## the reaction CH2CHCH2* + O* → CH2CHCH* + OH* on Ru(0001)
optB88-vdW//rev-vdW-DF2 results
remark: the same calculation in rev-vdW-DF2 missed its lab check
transition-state energy relative to the separately adsorbed reactants: 1.53 eV

## reaction Mo(Cp)* + O* → Mo* + cyclo[CH(O)CHCHCHCH]* on Mo(110)
optB88-vdW//rev-vdW-DF2 results
remark: the same calculation in rev-vdW-DF2 missed its lab check; the saddle has no imaginary mode on a rigid slab; the saddle is only one stage's, and another may be higher; a lower path, on which other bonds change too, may exist; the barrier may be far too high, as the path may not begin at the reactant's lowest pose; DFT didn't follow the whole path
transition-state energy relative to the separately adsorbed reactants: 2.23 eV